Simulation summary

## BaZrSi3O9 [No. 188], same cell size and shape as BaTiSi3O9
DFT-PBE results
mean distance to the nearest neighbour: 1.728 Å
mean distance from the Zr site to its 6 nearest neighbours: 2.071 Å

## Al8P2As3Sb3 [No. 156], uniaxial strain ∥ [0001]: +2.4%, transverse dimensions constant
DFT-r2SCAN results
mean distance to the nearest neighbour: 2.506 Å
shortest distance from Al to its first shell of neighbours: 2.413 Å
longest distance from Al to its first shell of neighbours: 2.716 Å

## ZnGeN2 [No. 156], same cell size and shape as ZnSiN2
DFT-PBEsol results
mean distance to the nearest neighbour: 1.833 Å
mean distance from the Ge site to its first shell of neighbours: 1.760 Å

## SnPtSe2S2, 2D sheet, +4.5% in-plane biaxial strain
DFT-PBEsol results
mean distance to the nearest neighbour: 2.500 Å
height between the outermost atoms: 2.955 Å
shortest distance from Pt to its first shell of neighbours: 2.436 Å
longest distance from Pt to its first shell of neighbours: 2.525 Å

## FeCo2Ge [No. 225], same cell size and shape as FeCo2In
DFT-PBEsol results
mean distance to the nearest neighbour: 2.550 Å
mean distance from the Ge site to its 8 nearest neighbours: 2.550 Å

## ScIn3Al2N6 [No. 8], strained +1.2% in shear between [100] and [010]
DFT-PBEsol results
mean distance to the nearest neighbour: 1.983 Å
shortest distance from In to its first shell of neighbours: 2.100 Å
longest distance from In to its first shell of neighbours: 2.190 Å

## SnSi7C8 [No. 156], strained +6.75% in shear between [11-20] and [0001]
DFT-PBE results
mean distance to the nearest neighbour: 1.904 Å
shortest distance from C to its first shell of neighbours: 1.856 Å
longest distance from C to its first shell of neighbours: 2.069 Å

## Bi2SbS3 [P-3m1], on the lattice of Bi2SbSe3
DFT-r2SCAN results
mean distance to the nearest neighbour: 3.019 Å
mean distance from the S site to its 6 nearest neighbours: 3.036 Å

## MoAg [No. 65], uniaxial strain ∥ [100]: +2.4%, transverse dimensions constant
DFT-PBEsol results
mean distance to the nearest neighbour: 2.659 Å
shortest distance from Ag to its first shell of neighbours: 2.659 Å
longest distance from Ag to its first shell of neighbours: 3.492 Å

## Ru4GeSi3 [No. 6], same cell size and shape as Pt4GeSi3
DFT-PBEsol results
mean distance to the nearest neighbour: 2.475 Å
mean distance from the Ru site to its 10 nearest neighbours: 2.690 Å

## TaVO4 [No. 65], same cell size and shape as TaNbO4
DFT-PBEsol results
mean distance to the nearest neighbour: 2.004 Å
mean distance from the V site to its 6 nearest neighbours: 2.037 Å

## Al3PAs2 [No. 156], same cell size and shape as Ga3PAs2
DFT-PBE results
mean distance to the nearest neighbour: 2.435 Å
mean distance from the Al site to its 4 nearest neighbours: 2.454 Å

## MgZn5P4 [No. 111], same cell size and shape as MgZn5As4
DFT-PBE results
mean distance to the nearest neighbour: 2.573 Å
mean distance from the P site to its 6 nearest neighbours: 2.595 Å

## SnWS4, 2D sheet
DFT-PBE results
mean distance to the nearest neighbour: 2.454 Å
height between the outermost atoms: 3.140 Å
lattice constant a: 3.361 Å
lattice constant b: 6.396 Å
mean distance from the W site to its 6 nearest neighbours: 2.426 Å

## Al2NP [No. 156], +2% biaxial (0001) strain at constant perpendicular cell length
DFT-r2SCAN results
mean distance to the nearest neighbour: 2.041 Å
shortest distance from N to its first shell of neighbours: 1.900 Å
longest distance from N to its first shell of neighbours: 2.097 Å

## TiTaRuCu [No. 216], -2.4% biaxial (001) strain at constant perpendicular cell length
DFT-PBE results
mean distance to the nearest neighbour: 2.661 Å
shortest distance from Cu to its first shell of neighbours: 2.661 Å
longest distance from Cu to its first shell of neighbours: 2.661 Å

## Ta2NbPO10 [No. 25], same cell size and shape as Ta2NbVO10
DFT-PBEsol results
mean distance to the nearest neighbour: 1.818 Å
mean distance from the P site to its 5 nearest neighbours: 1.743 Å

## GeCrTe3, 2D sheet, +1% in-plane biaxial strain
DFT-PBE results
mean distance to the nearest neighbour: 2.621 Å
height between the outermost atoms: 3.409 Å
shortest distance from Cr to its first shell of neighbours: 2.782 Å
longest distance from Cr to its first shell of neighbours: 2.782 Å

## CdZnW2O8 [P2], +2.4% uniaxial strain along [100], other dimensions held
DFT-PBEsol results
mean distance to the nearest neighbour: 1.901 Å
shortest distance from Zn to its first shell of neighbours: 2.060 Å
longest distance from Zn to its first shell of neighbours: 2.363 Å

## YSc4AlN6 [No. 99], +2% biaxial (001) strain at constant perpendicular cell length
DFT-PBEsol results
mean distance to the nearest neighbour: 2.146 Å
shortest distance from Sc to its first shell of neighbours: 2.053 Å
longest distance from Sc to its first shell of neighbours: 2.301 Å

## CrBi2S2Te2, 2D sheet, +3% in-plane biaxial strain
DFT-PBE results
mean distance to the nearest neighbour: 2.835 Å
height between the outermost atoms: 9.798 Å
shortest distance from Bi to its first shell of neighbours: 2.757 Å
longest distance from Bi to its first shell of neighbours: 3.089 Å

## Sr2TiSnO6 [No. 123], same cell size and shape as Sr2PbSnO6
DFT-r2SCAN results
mean distance to the nearest neighbour: 2.210 Å
mean distance from the Ti site to its 6 nearest neighbours: 2.048 Å

## HfZrO4 [No. 115], +1.6% biaxial (001) strain at constant perpendicular cell length
DFT-PBEsol results
mean distance to the nearest neighbour: 2.080 Å
shortest distance from Zr to its first shell of neighbours: 2.086 Å
longest distance from Zr to its first shell of neighbours: 2.086 Å

## NaTiNBr [No. 160], +3% biaxial (0001) strain at constant perpendicular cell length
DFT-PBEsol results
mean distance to the nearest neighbour: 2.404 Å
shortest distance from N to its first shell of neighbours: 2.066 Å
longest distance from N to its first shell of neighbours: 2.066 Å